{"compound": "low-density a-InGaZnO₄ model with ρ = 5.24 g·cm⁻³", "system": "O atom (neighbours Ga at 1.83 Å (which has 4 O), In at 2.06 Å (5 O), In at 2.08 Å (6 O); 2.65 Å from the defect) at an O vacancy holding one H (charge -1; as H on metal; the missing O was bonded to 1 In, 1 Ga and 1 Zn; nearest metals Ga at 1.5 Å, Zn at 1.7 Å, In at 2.3 Å, Zn at 3.0 Å and Zn at 3.3 Å)", "method": "DFT (r2SCAN)", "remark": "not checked against measurements; a learned potential made the glass; it may ionize in a larger cell; metals trap two of the electrons, and in HSE06 such forms are almost never as stable as charge +1; without the cell's charged background, about 0.2 eV higher per unit of positive charge; with the core hole its sign may differ", "initial-state O 1s core-level shift (CLS) from the mean O binding energy in the defect-free film [eV]": -0.04, "O 1s binding energy shift in the initial-state approximation, relative to the same atom without the defect [eV]": -0.71}